First-principles data

We ran LDA on InGaPAs [Cm] (under uniaxial strain of +3% in the [001] direction) and found that its energy difference ΔE with respect to the unstrained lattice is 6.373 meV atom⁻¹ and its uniaxial stress σ (positive in tension) is 2.882 GPa.